{"compound": "InNTi2 MAX phase", "system": "(10-10) surface plane, thickness t = 13.2 Å", "method": "r2SCAN+SOC", "calculated bandgap [eV]": 0.00, "lab value": "bulk InNTi2 (Cr2AlC type, P63/mmc): band gap = 0 eV (a metal, no gap)"}
{"compound": "rhombohedral Zr2NiIr3 intermetallic", "space_group": "R-3m", "method": "PBEsol+DMFT", "calculated bandgap [eV]": 0.00}
{"compound": "half-Heusler LuPtSb", "method": "PBEsol", "calculated bandgap [eV]": 0.00}
{"compound": "Y3Ni2CuAl3", "system": "(10-10) film, about 12 Å thick (on the ordered crystal's own axes)", "method": "PBEsol", "calculated bandgap [eV]": 0.00}
{"compound": "YNi6Ge6", "space_group": "P6/mmm", "method": "HISS", "calculated bandgap [eV]": 0.00}
{"compound": "tetragonal hafnium telluride HfTe", "space_group": "P4/nmm", "system": "2D slab, number of layers: 3", "method": "r2SCAN", "calculated bandgap [eV]": 0.00}
{"compound": "Au2In intermetallic", "system": "(101) thin film, roughly 9 Å in thickness, outermost In sites occupied by Cu", "method": "HSE06", "calculated bandgap [eV]": 0.00}
{"compound": "cubic CSb2Ti6", "space_group": "Fm-3m", "system": "(101) surface plane, thickness t = 14.3 Å", "method": "r2SCAN", "remark": "doubtful", "calculated bandgap [eV]": 0.00}
{"compound": "Y3NiIn5", "system": "(10-10) film, about 13 Å thick (on the ordered crystal's own axes), with Cd for the outermost In", "method": "HISS", "calculated bandgap [eV]": 0.00}
{"compound": "trigonal Cl6GeRbV", "space_group": "P312", "system": "(11-20) surface plane, thickness t = 9.8 Å", "method": "HSE06", "calculated bandgap [eV]": 1.79}
{"compound": "cubic TiCrIrZn intermetallic", "space_group": "F-43m", "method": "HSE06", "calculated bandgap [eV]": 0.00}
{"compound": "tetragonal Ti5AlPb2 intermetallic", "space_group": "I4/mcm", "system": "(101) surface plane, thickness t = 6.9 Å", "method": "PBEsol", "calculated bandgap [eV]": 0.00}
{"compound": "orthorhombic ordered In0.5Ga0.5Se", "space_group": "Imm2", "method": "HSE06+D3", "calculated bandgap [eV]": 1.47}
{"compound": "monoclinic barium tin oxide BaSn2O3", "space_group": "C2/c", "system": "(110) surface plane, thickness t = 15.0 Å", "method": "r2SCAN", "calculated bandgap [eV]": 1.27}
{"compound": "monoclinic KAsF6 (potassium hexafluoroarsenate)", "space_group": "C2/m", "system": "(001) surface plane, thickness t = 12.6 Å", "method": "HSE06", "calculated bandgap [eV]": 8.33}
{"compound": "rhombohedral yttrium indium selenide YInSe3", "space_group": "R3m", "system": "2D slab, number of layers: 2", "method": "LDA", "calculated bandgap [eV]": 0.00}
{"compound": "monoclinic As2BiCa4Mg2Sb", "space_group": "Cm", "method": "r2SCAN0", "calculated bandgap [eV]": 2.51}
{"compound": "Sr4RhAg intermetallic", "system": "(010) thin film, approximately 14 Å thick, indexed in the ordered unit cell, with Ca on the outermost Sr sites", "method": "HSEsol", "calculated bandgap [eV]": 0.00}
{"compound": "monoclinic vanadium niobium oxide VNbO4", "space_group": "C2/m", "system": "(001) surface plane, thickness t = 12.5 Å", "method": "HISS", "calculated bandgap [eV]": 3.63}
{"compound": "cubic Tl2GeF6 (thallium hexafluorogermanate)", "space_group": "Fm-3m", "system": "(110) surface plane, thickness t = 12.0 Å", "method": "HSEsol", "calculated bandgap [eV]": 5.99}
{"compound": "orthorhombic Al2B2GaN5", "space_group": "Imm2", "system": "(010) surface plane, thickness t = 7.1 Å", "method": "sX-LDA", "calculated bandgap [eV]": 2.44}
{"compound": "tetragonal TaMn4Al3 intermetallic", "space_group": "P4/mmm", "method": "r2SCAN", "calculated bandgap [eV]": 0.00}
{"compound": "hexagonal HfCu2Al intermetallic", "space_group": "P63/mmc", "method": "HSE06", "calculated bandgap [eV]": 0.00}
{"compound": "α-Rb2Te", "space_group": "Pnma", "system": "(010) surface, 8.2 Å film", "method": "r2SCAN+D3(BJ)-ATM", "calculated bandgap [eV]": 1.82, "lab value": "bulk Rb2Te (phase not stated): band gap = 3.3 eV"}
{"compound": "ScCoTiSi2", "space_group": "C2/m", "system": "(010) surface, 3.9 Å film", "method": "HSE06", "calculated bandgap [eV]": 0.00}
{"compound": "cubic hafnium antimonide HfSb", "space_group": "P213", "method": "HISS", "calculated bandgap [eV]": 0.00}
{"compound": "PdAuCuSn2", "system": "(11-20) film, about 9 Å thick (on the ordered crystal's own axes), with Bi for the outermost Sn", "method": "HSE06", "calculated bandgap [eV]": 0.00}
{"compound": "triclinic Ga2NP", "space_group": "P1", "method": "r2SCAN0", "calculated bandgap [eV]": 1.97}
{"compound": "tetragonal zirconium cobalt germanide ZrCo4Ge6", "space_group": "I-42m", "system": "(100) surface plane, thickness t = 9.2 Å", "method": "r2SCAN+rVV10", "calculated bandgap [eV]": 0.00}
{"compound": "Sc3RhCu2 intermetallic", "system": "(10-10) thin film, film thickness ~8 Å, {211}-oriented with respect to the parent cubic axes", "method": "HISS+SOC", "calculated bandgap [eV]": 0.00}
{"compound": "monoclinic H4Li4OS3", "space_group": "Pm", "method": "AM05", "calculated bandgap [eV]": 3.07}
{"compound": "Be3ZnO4", "space_group": "I-42m", "method": "HSE06", "calculated bandgap [eV]": 6.37}